When Mn2FeOs2Ir (Pmma) is calculated with r²SCAN, the total magnetic moment per atom is 0.0 μ_B/atom.
We ran r²SCAN on Sr8Ru15P16 (P-4m2, No. 115) and found that its total magnetic moment per atom is 0.0 μ_B/atom.
When Ti12Al4C9 (C2/m, No. 12) is calculated with r²SCAN, the total magnetic moment per atom is 0.0 μ_B/atom.
When CoNiSn3 (P3m1, No. 156) is calculated with r²SCAN, the total magnetic moment per atom is 0.0 μ_B/atom.
We ran r²SCAN on BaLu2S4 (Cmcm, No. 63) and found that its total magnetic moment per atom is 0.0 μ_B/atom.
We ran r²SCAN on CsCo8Ni12N4 (P4/mmm) (remark: the magnetic order is undecided) and found that its total magnetic moment per atom is 0.9 μ_B/atom.
When Cu3AsS4 (P-43m, No. 215) is calculated with r²SCAN, the total magnetic moment per atom is 0.0 μ_B/atom.
When Cd3BeO4 (P-43n, No. 218) is calculated with r²SCAN, the total magnetic moment per atom is 0.0 μ_B/atom.
When CdV2O5 (Cmcm) is calculated with r²SCAN, the total magnetic moment per atom is 0.0 μ_B/atom.
When Lu2N (P-6m2, No. 187) is calculated with r²SCAN (remark: the magnetic order is undecided), the total magnetic moment per atom is 0.1 μ_B/atom.
We ran r²SCAN on Tl2Sc4N3 (P-3m1, No. 164) and found that its total magnetic moment per atom is 0.0 μ_B/atom.
When AgMnO4 (I4_1/a, No. 88) is calculated with r²SCAN, the total magnetic moment per atom is 0.0 μ_B/atom.
We ran r²SCAN on MgSi(BO3)2 (R-3, No. 148) and found that its total magnetic moment per atom is 0.0 μ_B/atom.
We ran r²SCAN+rVV10 on Ag5Hf2F13 (C2/m, No. 12) and found that its total magnetic moment per atom is 0.0 μ_B/atom.
We ran HSE06 on GdLu2H3O3 (P-6, No. 174) (remark: the magnetic order is undecided) and found that its total magnetic moment per atom is 0.0 μ_B/atom.
When Ni4Ga3Sb (R3, No. 146) is calculated with r²SCAN+rVV10, the total magnetic moment per atom is 0.0 μ_B/atom.
We ran HSE06 on Sn13O24(SO4)2 (Cmmm, No. 65) and found that its total magnetic moment per atom is 0.0 μ_B/atom.
We ran r²SCAN on Zr2IrAl3 (R-3m) and found that its total magnetic moment per atom is 0.0 μ_B/atom.
When Sc3Ag2Zn2 (I4/mmm, No. 139) is calculated with r²SCAN, the total magnetic moment per atom is 0.0 μ_B/atom.
When Sr2La2CuO2N2 (I4/mmm, No. 139) is calculated with r²SCAN, the total magnetic moment per atom is 0.0 μ_B/atom.
When Zr6Co5Bi6 (Pmm2, No. 25) is calculated with r²SCAN, the total magnetic moment per atom is 0.0 μ_B/atom.
When Ti2Fe3Sb2 (R3m, No. 160) is calculated with r²SCAN, the total magnetic moment per atom is 0.0 μ_B/atom.
When Ba15Lu15ScIr4O45 (P1) is calculated with r²SCAN, the total magnetic moment per atom is 0.0 μ_B/atom.
When Al9O (P3m1, No. 156) is calculated with r²SCAN+rVV10, the total magnetic moment per atom is 0.0 μ_B/atom.